Simulation summary

Q: What does r2SCAN give for Ag interstitial migration in tetragonal strontium titanium oxide (2+ charge state, unpaired electrons: 1) (remark: this method missed its lab check)?
A: The migration barrier (in all three dimensions) is 2.00 eV.

Task: estimate the r2SCAN result for Ti3Ni4Zn (0001) (R-3m) (Zn-terminated, with Ni beneath and, on the other side, Ni-terminated, with Ti beneath).
Answer: mean surface energy 1.87 J/m² and mean tensile surface stress averaged over directions 0.6 N/m

Task: estimate the HSE06 result for interstitial Ni in baddeleyite (zirconium oxide) (remark: further charges may be stable).
Answer: zero phonon line (hole capture at charge +1) 2.77 eV, relaxation energy (hole capture at charge +1) 1.31 eV, mean phonon energy (hole capture at charge +1) 65 meV, lower bound on the Huang Rhys factor (hole capture at charge +1) 20.2, classical barrier to nonradiative capture (hole capture at charge +1) 0.41 eV and emission peak if radiative (hole capture at charge +1) 1.46 eV

Task: estimate the r2SCAN with HSE06 band edges result for Sr at the Ag position in AgMgAsO4 (I-4) (assuming phase equilibrium with the bulk decomposition products) (remark: further charges may be stable).
Answer: formation energy with Fermi level at valence band top (charge +1) -0.57 eV

Task: estimate the r2SCAN result for Mg3MoO6 (11-20) (R3) (O-terminated, with 2 O beneath, from the bulk band edges).
Answer: ionization potential 7.86 eV

Q: What does r2SCAN+rVV10 give for the (010) surface of InGaBr4 (P2/c) (ending in 2 Br over In, from the bulk band edges)?
A: The electron affinity is 3.82 eV.

Q: What does r2SCAN give for GaAl7O12 (R-3)?
A: The nearest neighbours (Al–O) is 1.85 Å and the nearest neighbours (Ga–O) is 1.90 Å.

Task: estimate the r2SCAN+rVV10 result for Y2ZnSe4 spinel (111) (terminated by a half-occupied layer of Y, with Zn beneath).
Answer: tensile surface stress averaged over directions -0.4 N/m

Q: What does r2SCAN with HSE06 band edges give for interstitial H in Hg2P2O7·2H2O (P-1)?
A: The transition level above valence band (+1/-1) is 3.07 eV and the transition level below conduction band (+1/-1) is 0.71 eV.

Q: What does r2SCAN give for anti-ThCr2Si2-type Gd2BiO2 (101) (terminated by a half-occupied layer of Bi, with O beneath)?
A: The work function is 3.44 eV.

Task: estimate the HSE06 result for Ca3Si8P14 (010) (P21/c) (Ca-terminated, with P beneath, from the bulk band edges).
Answer: electron affinity 2.72 eV

Task: estimate the r2SCAN result for the (101) surface of YZn3 (Pnma) (ending in Zn over Y).
Answer: outer atoms move out from slab middle (Zn) -0.20 Å

Task: estimate the HSE06 result for a native O interstitial in hexagonal lanthanum(III) oxide (P-3m1) (remark: the host may rearrange around O_i(+2)).
Answer: metastable transition level above valence band (+2/+1) 1.11 eV and metastable transition level below conduction band (+2/+1) 4.19 eV

Task: estimate the r2SCAN result for triclinic rubidium niobate (01-1) (terminated by a half-occupied layer of Rb, with O beneath).
Answer: tensile surface stress averaged over directions 0.4 N/m

Task: estimate the r2SCAN result for AgCd2GaS4 (110) (I-42m) (AgGaS2-terminated, with S beneath and, on the other side, S-terminated, with 2 Cd beneath).
Answer: mean surface energy 0.47 J/m² and mean tensile surface stress averaged over directions 0.3 N/m

Task: estimate the HSE06 result for a Cd-site vacancy in HgCd3Te4 (I-42m) (2b position, fractional coordinates 0, 0, 0.5) (remark: further charges may be stable).
Answer: transition level above valence band (+2/0) 0.22 eV, transition level below conduction band (+2/0) 0.93 eV, transition level above valence band (0/-2) 0.54 eV and transition level below conduction band (0/-2) 0.61 eV